Simulation summary

When Ge3MoO6 [P-31c] is calculated with r2SCAN+U, the volume is 15 Å³/atom.
We ran r2SCAN on monoclinic La5YGe4 [#9] (remark: the magnetic order is undecided) and found that its net magnetic moment is 0.0 μB/atom.
When monoclinic Sc(AsF6)F2 [#14] is calculated with r2SCAN+rVV10, the volume is 15 Å³/atom.
When tetragonal Ba3B12O2 [#139] is calculated with r2SCAN, the formation energy is -1.0 eV/atom.
We ran r2SCAN+rVV10 on monoclinic Sb3S4 [#11] and found that its volume is 26 Å³/atom.
We ran r2SCAN on rhombohedral Re4OsC [#166] and found that its net magnetic moment is 0.0 μB/atom.
We ran r2SCAN on the (110) surface of orthorhombic calcium dichloride [#58] and found that its surface energy is 0.3 J/m2.
When tetragonal Li3In2Se4F [#113] is calculated with r2SCAN, the density is 4.27 g/cm³, the energy above competing phases is 47 meV/atom and the cohesive energy is 3.48 eV/atom.
We ran r2SCAN+rVV10 on Ti4Te5 [P63/mmc] and found that its largest atomic moment is 0.78 μB, its magnetisation is 0.00 T, its size of the spin polarisation at Fermi level is 0.00 % and its lead of parallel spins over the best other order is -5 meV per magnetic atom.
When trigonal GaB [#147] (no spin) is calculated with r2SCAN, the formation energy is 0.3 eV/atom.
When monoclinic ScGa5As [#10] is calculated with r2SCAN, the density is 5.63 g/cm³, the energy above competing phases is 78 meV/atom, the cohesive energy is 3.39 eV/atom and the states at Fermi level is 0.21 per eV per atom.
When tetragonal Pb3TiO4 [#135] is calculated with r2SCAN+U+rVV10, the volume is 18 Å³/atom.
We ran r2SCAN on tetragonal CoSnGe [#129] and found that its density is 8.14 g/cm³, its energy above competing phases is 136 meV/atom, its cohesive energy is 3.89 eV/atom and its states at Fermi level is 0.56 per eV per atom.
When tetragonal iron(III) phosphate (FePO4) [#82] is calculated with r2SCAN+U, the formation energy is -2.2 eV/atom. In the lab, FePO4 (phase not stated) shows a formation enthalpy of -299.6 kcal/mol, or -2.165 eV/atom (298 K).
When monoclinic La5P3Te [#8] is calculated with HSE06, the density is 5.36 g/cm³ and the energy above competing phases is 52 meV/atom.
When rhombohedral Y3ScO6 [#146] is calculated with HSE06, the calculated band gap is 6.2 eV.
When rhombohedral Sr2Mo2O7 [#160] (double counting: following, bands: r2scan, kelvin: 600) is calculated with r2SCAN+DMFT at 600 K, paramagnetic, the paramagnet's gap by DMFT is 0.0 eV, the paramagnet's largest lasting local moment along one axis by DMFT is 0.70 μB and the largest instantaneous local moment along one axis by DMFT is 1.69 μB.
We ran r2SCAN on tetragonal FeNiAl2 [#123] and found that its net magnetic moment is 0.0 μB/atom.
We ran r2SCAN on Ba3MgTe4 [P21/m] and found that its calculated band gap is 1.9 eV.
When orthorhombic LaCr2Fe2Al8 [#69] is calculated with r2SCAN, the bulk modulus is 96 GPa.
We ran r2SCAN on orthorhombic Fe5Pd [#65] and found that its largest atomic moment is 3.12 μB, its magnetisation is 2.25 T, its size of the spin polarisation at Fermi level is 54 % and its lead of parallel spins over the best other order is 156 meV per magnetic atom.
We ran r2SCAN+rVV10 on the (01-12) surface of trigonal Cr2Ga [#164] and found that its surface energy is 2.0 J/m2.
We ran r2SCAN on orthorhombic HfFeSi3 [#71] and found that its density is 7.37 g/cm³, its energy above competing phases is 131 meV/atom, its cohesive energy is 5.39 eV/atom and its states at Fermi level is 0.21 per eV per atom.
We ran r2SCAN+U on orthorhombic Sr3CrF8 [#71] and found that its density is 4.29 g/cm³.
When tetragonal Zr6Si [#140] is calculated with r2SCAN, the density is 6.22 g/cm³, the energy above competing phases is 77 meV/atom, the cohesive energy is 5.82 eV/atom and the states at Fermi level is 0.90 per eV per atom.
We ran r2SCAN+rVV10 on tetragonal BaCaCl4F16 [#89] and found that its density is 2.84 g/cm³ and its cohesive energy is 2.74 eV/atom.
When rhombohedral CoPd3S [#167] is calculated with PBEsol, the calculated band gap is 0.0 eV.
When tetragonal MgHfN2 [#141] is calculated with HSE06, the calculated least direct gap is 1.78 eV.
We ran r2SCAN+rVV10 on triclinic GaSnTaO6 [#2] and found that its density is 7.78 g/cm³, its energy above competing phases is 21 meV/atom and its cohesive energy is 6.01 eV/atom.
We ran r2SCAN on monoclinic lithium pertechnetate (LiTcO4) [#14] and found that its bulk modulus is 26 GPa.
When orthorhombic ZrCrGe [#62] is calculated with r2SCAN, the density is 6.93 g/cm³, the energy above competing phases is 22 meV/atom, the cohesive energy is 4.93 eV/atom and the states at Fermi level is 0.60 per eV per atom.
We ran r2SCAN on cubic ScCo2In [#225] and found that its shear modulus is 76 GPa and its Young's modulus is 182 GPa.